First-principles data

Formula & Symmetry & Theory & Result & lab value \\
\hline
Pb4Te3S & R-3m & r2SCAN+rVV10 & mass per unit volume 8.07 g/cm^3; decomposition energy ΔE$_{d}$ (compound minus competing phases) 17 meV/atom; cohesive energy (E$_{coh}$) 3.39 eV per atom & - \\
Hg2PoTe & P2/m & r2SCAN+rVV10 & mass per unit volume 8.92 g/cm^3; decomposition energy ΔE$_{d}$ (compound minus competing phases) 14 meV/atom; cohesive energy (E$_{coh}$) 1.70 eV per atom & - \\
CsNaCaI$_{3}$Br & Cmc2$_{1}$, #36 & r2SCAN & mass per unit volume 3.79 g/cm^3; decomposition energy ΔE$_{d}$ (compound minus competing phases) 55 meV/atom; cohesive energy (E$_{coh}$) 3.07 eV per atom & - \\
CaNi4Sn2 & I4/mcm & r2SCAN & mass per unit volume 7.47 g/cm^3; decomposition energy ΔE$_{d}$ (compound minus competing phases) -21 meV/atom; cohesive energy (E$_{coh}$) 4.20 eV per atom; Fermi-level density of states 0.57 per eV per atom & - \\
NaGeTe$_{2}$ & P2/c, #13 & r2SCAN+rVV10 & mass per unit volume 4.55 g/cm^3; decomposition energy ΔE$_{d}$ (compound minus competing phases) 17 meV/atom; cohesive energy (E$_{coh}$) 3.04 eV per atom & - \\
RuSbAs & P2$_{1}$/c, #14 & r2SCAN+rVV10 & mass per unit volume 8.71 g/cm^3; decomposition energy ΔE$_{d}$ (compound minus competing phases) 20 meV/atom; cohesive energy (E$_{coh}$) 4.55 eV per atom & RuSbAs (loellingite, Pnnm): density 8.45 g/cm³ (298 K) \\
potassium triselenide (K$_{2}$Se$_{3}$) & Cmce, #64 & r2SCAN & mass per unit volume 3.71 g/cm^3; decomposition energy ΔE$_{d}$ (compound minus competing phases) 91 meV/atom; cohesive energy (E$_{coh}$) 2.72 eV per atom & K2Se3 (Cmc21): density 3.31 g/cm³ (directly measured, not X-ray density) \\
YBiGaAlO$_{6}$ & P2$_{1}$, #4 & r2SCAN & mass per unit volume 7.45 g/cm^3; decomposition energy ΔE$_{d}$ (compound minus competing phases) 68 meV/atom; cohesive energy (E$_{coh}$) 5.61 eV per atom & - \\
ScCoSi & Pnma & r2SCAN & mass per unit volume 5.03 g/cm^3; decomposition energy ΔE$_{d}$ (compound minus competing phases) -58 meV/atom; cohesive energy (E$_{coh}$) 5.25 eV per atom; Fermi-level density of states 0.32 per eV per atom & - \\
MgAl$_{2}$SiN$_{4}$ & Cmc2$_{1}$, #36 & r2SCAN+rVV10 & mass per unit volume 3.23 g/cm^3; decomposition energy ΔE$_{d}$ (compound minus competing phases) 49 meV/atom; cohesive energy (E$_{coh}$) 5.67 eV per atom & - \\
intermetallic FeCu & P4/mmm, #123 & OFR2 & mass per unit volume 8.65 g/cm^3; Fermi-level density of states 0.70 per eV per atom & - \\
ZnGaAlO$_{4}$ (zinc gallium aluminum oxide) & Imma, #74 & r2SCAN & mass per unit volume 5.44 g/cm^3; decomposition energy ΔE$_{d}$ (compound minus competing phases) 8 meV/atom; cohesive energy (E$_{coh}$) 5.20 eV per atom & - \\
KZnCrO$_{4}$F & C2/c, #15 & r2SCAN & mass per unit volume 3.60 g/cm^3; decomposition energy ΔE$_{d}$ (compound minus competing phases) 0 meV/atom; cohesive energy (E$_{coh}$) 4.36 eV per atom & - \\
PbHg$_{3}$Ti$_{4}$O$_{12}$ (lead mercury titanium oxide) & R$\bar{3}$, #148 & r2SCAN+rVV10 & mass per unit volume 8.56 g/cm^3; decomposition energy ΔE$_{d}$ (compound minus competing phases) 31 meV/atom; cohesive energy (E$_{coh}$) 5.24 eV per atom & - \\
KCaWReO$_{8}$ & P2/c, #13 & r2SCAN & mass per unit volume 5.52 g/cm^3; decomposition energy ΔE$_{d}$ (compound minus competing phases) 22 meV/atom; cohesive energy (E$_{coh}$) 5.87 eV per atom & - \\
AgBi2InS5 & C2/m & r2SCAN & mass per unit volume 6.22 g/cm^3; decomposition energy ΔE$_{d}$ (compound minus competing phases) 21 meV/atom; cohesive energy (E$_{coh}$) 3.21 eV per atom & - \\